* Si–O bond cleavage in SiF3-OSiH3 (a cluster model of SiO2) by H3PO4 in aqueous solution, 3 extra explicit H2O, [etchant] = 1 M, associative pathway: PBE0-D3(BJ)/SMD//B3LYP-D4 (remark: this method missed its lab check) ΔG of the product complex vs. separated reactants (25 °C) 26.2 kJ/mol
* Si-Si bond cleavage in Si(SiH3)2(OH)-SiH3 (a cluster model of silicon) by HF in aqueous solution, 4 extra explicit H2O, [etchant] = 1 M, associative pathway: PBE0-D3(BJ)/SMD//B3LYP-D4 (remark: this method missed its lab check) ΔG of the product complex vs. separated reactants (25 °C) -58.0 kJ/mol
* the aqueous cleavage of the Si-N bond of Si(NHSiH3)F2-NHSiH3 (a cluster model of silicon nitride) by H3PO4, 3 further explicit waters, etchant at 1 mol/L, associative path: ωB97M-V/C-PCM//B3LYP-D4 (remark: this method missed its lab check) ΔG of the product complex vs. separated reactants (25 °C) -36.6 kJ/mol
* Sn–O bond cleavage in Sn(OH)3-OSn(OH)3 (SnO2 cluster model) by HF2⁻ and NH4⁺ in aqueous solution, explicit solvation by 3 extra waters, 1 molar etchant in preassociated form, bond from metal to entering group formed first: r²SCAN-D4/SMD//B3LYP-D4 (remark: this method missed its lab check; includes the metal's uptake of water; the metal may hold too few waters; forms with a further bridge, which can be much lower, were left out) ΔG of the product complex vs. separated reactants (25 °C) -111.5 kJ/mol
* aqueous cleavage of the Si-H bond of Si(SiH3)(PH2)(OH)-H (a cluster model of silicon with phosphorus) by OH⁻, 3 extra explicit H2O, [etchant] = 1 M, associative pathway: PBE0-D3(BJ)/SMD//B3LYP-D4 (remark: this method missed its lab check) ΔG of the product complex vs. separated reactants (25 °C) -81.8 kJ/mol
* the aqueous cleavage of the Si-Si bond of SiH2(OH)-SiH2SiH3 (a cluster model of silicon) by HF2⁻, 3 further explicit waters, etchant at 1 mol/L, associative path: r²SCAN-D4/SMD//B3LYP-D4 (remark: this method missed its lab check) ΔG of the product complex vs. separated reactants (25 °C) -92.5 kJ/mol
* the aqueous oxidation of the Ge-Si bond of Ge(SiH3)(OH)2-SiH3 (a cluster model of SiGe) by H2O2, 1 further explicit water, etchant at 1 mol/L, multistep oxidation: LC-ωPBE-D3(BJ)/SMD//B3LYP-D4 (remark: this method missed its lab check) ΔG of the product complex vs. separated reactants (25 °C) -433.7 kJ/mol
* reaction Si(OH)3-SiH3 + NH2O⁻ (Si-Si cleavage, aqueous, Si cluster model), 3 extra explicit H2O, [etchant] = 1 M, associative pathway: r²SCAN-D4/SMD//B3LYP-D4 (remark: this method missed its lab check) ΔG of the product complex vs. separated reactants (25 °C) -113.7 kJ/mol
* Ga–As bond cleavage in Ga(OH)2(H2O)-AsH2 (a cluster model of GaAs) by HF in aqueous solution, 3 additional explicit water molecules, 1 M etchant, pathway in which the metal first binds the incoming group: ωB97M-V/C-PCM//B3LYP-D4 (remark: this method missed its lab check; includes the metal's uptake of water; the metal may hold too few waters) ΔG of the product complex vs. separated reactants (25 °C) -10.6 kJ/mol
* the aqueous cleavage of the Si-N bond of Si(OSiH3)(NH2)2-NHSiH3 (a cluster model of silicon oxynitride) by water, 3 further explicit waters, in pure water, associative path: ωB97M-V/SMD//B3LYP-D4 (remark: this method missed its lab check) ΔG of the product complex vs. separated reactants (25 °C) -32.9 kJ/mol
* Si–O bond cleavage in Si(OSiH3)F2-OSiH3 (a cluster model of SiO2) by HCl in aqueous solution, associative reaction path, 1 M etchant as a preformed complex, 3 added explicit waters: DLPNO-CCSD(T)/CBS//B3LYP-D4 plus ωB97M-V/SMD solvation (remark: this method missed its lab check) ΔG of the product complex vs. separated reactants (25 °C) 74.9 kJ/mol
* aqueous cleavage of the B-O bond of B(OH)2-OSi(OH)3 (a cluster model of borosilicate glass) by two HF, associative reaction path, 1 M etchant as a preformed complex, 3 added explicit waters: PBE0-D3(BJ)/SMD//B3LYP-D4 (remark: this method missed its lab check) ΔG of the product complex vs. separated reactants (25 °C) -3.6 kJ/mol
* the aqueous cleavage of the Si-O bond of Si(OH)2F-OSi(OH)3 (a cluster model of SiO2) by H3PO4, 3 further explicit waters, etchant at 1 mol/L, associative path: ωB97M-V/C-PCM//B3LYP-D4 (remark: this method missed its lab check) ΔG of the product complex vs. separated reactants (25 °C) 41.7 kJ/mol
* W–O bond cleavage in WO2(OH)-OWO2OH (a cluster model of WO3) by H2O2 in aqueous solution with the reagent's O–O bond left intact, 3 additional explicit water molecules, 1 M etchant, pathway in which the metal first binds the incoming group: ωB97M-V/SMD//B3LYP-D4 (remark: this method missed its lab check; includes the metal's uptake of water; the metal may hold too few waters; forms with a further bridge, which can be much lower, were left out) ΔG of the product complex vs. separated reactants (25 °C) 2.2 kJ/mol
* aqueous cleavage of the Si-N bond of SiCl(OH)2-NHSiH3 (a cluster model of nitride with leftover Cl) by water (helped by H3PO4), 3 extra explicit H2O, [etchant] = 1 M, associative pathway: PBE0-D3(BJ)/SMD//B3LYP-D4 (remark: this method missed its lab check) ΔG of the product complex vs. separated reactants (25 °C) -31.7 kJ/mol
* the aqueous cleavage of the Si-Si bond of SiH(SiH3)2-SiH3 (a cluster model of silicon) by F⁻ with NH4⁺, 3 further explicit waters, etchant at 1 mol/L, its parts already together, associative path: LC-ωPBE-D3(BJ)/SMD//B3LYP-D4 (remark: this method missed its lab check) ΔG of the product complex vs. separated reactants (25 °C) -2.0 kJ/mol
* Si-N bond breaking by OH⁻ (aqueous, SiO_xN_y cluster model Si(OSiH3)2(NH2)-NHSiH3), 3 extra explicit H2O, [etchant] = 1 M, associative pathway: PBE0-D3(BJ)/SMD//B3LYP-D4 (remark: this method missed its lab check) ΔG of the product complex vs. separated reactants (25 °C) -17.4 kJ/mol
* Si–Ge bond cleavage in SiF3-GeH3 (a cluster model of SiGe) by HF in aqueous solution, 3 extra explicit H2O, [etchant] = 1 M, associative pathway: r²SCAN-D4/SMD//B3LYP-D4 (remark: this method missed its lab check) ΔG of the product complex vs. separated reactants (25 °C) -88.2 kJ/mol
* H2PO4⁻-induced splitting of Hf(OH)3-OHf(OH)3 (HfO2 model cluster) at its Hf–O bond under aqueous conditions, 3 additional explicit water molecules, 1 M etchant, pathway in which the metal first binds the incoming group: LC-ωPBE-D3(BJ)/SMD//B3LYP-D4 (remark: this method missed its lab check; includes the metal's uptake of water; the metal may hold too few waters; forms with a further bridge, which can be much lower, were left out) ΔG of the product complex vs. separated reactants (25 °C) -69.7 kJ/mol
* aqueous reaction of water with the SiGe model cluster Si(GeH3)2(OH)-GeH3 that breaks the Si–Ge bond, 3 additional explicit water molecules, pure water, associative mechanism: r²SCAN-D4/SMD//B3LYP-D4 (remark: this method missed its lab check) ΔG of the product complex vs. separated reactants (25 °C) -56.4 kJ/mol
* the aqueous cleavage of the Si-Si bond of SiH3-SiH3 (a cluster model of silicon) by F⁻, 3 further explicit waters, etchant at 1 mol/L, associative path: ωB97M-V/C-PCM//B3LYP-D4 (remark: this method missed its lab check) ΔG of the product complex vs. separated reactants (25 °C) -48.1 kJ/mol
* the aqueous cleavage of the Ge-N bond of Ge(OH)3-NHGe(OH)3 (a cluster model of the oxidised surface of a nitride of Ge) by HF, 3 further explicit waters, etchant at 1 mol/L, associative path: PBE0-D3(BJ)/SMD//B3LYP-D4 (remark: this method missed its lab check) ΔG of the product complex vs. separated reactants (25 °C) -14.2 kJ/mol
* the aqueous cleavage of the B-N bond of B(OH)2-NHB(NH2)2 (a cluster model of boron nitride) by OH⁻, 3 further explicit waters, etchant at 1 mol/L, associative path: PBE0-D3(BJ)/SMD//B3LYP-D4 (remark: this method missed its lab check) ΔG of the product complex vs. separated reactants (25 °C) -23.0 kJ/mol
* aqueous cleavage of the Si-N bond of Si(OPO(OH)2)(OH)2-NHSiH3 (a cluster model of nitride in phosphoric acid) by acid hydrolysis with H3O⁺, 3 extra explicit H2O, [etchant] = 1 M, associative pathway: PBE0-D3(BJ)/SMD//B3LYP-D4 (remark: this method missed its lab check) ΔG of the product complex vs. separated reactants (25 °C) -56.6 kJ/mol